1. Nb2PdSe6 [Cmc21]: r2SCAN+rVV10 B0 37 GPa
2. Mo2 Sb1 Ta1 (001) [P4/nmm, no. 129]: DFT-r2SCAN γ_surf 0.18 J/m2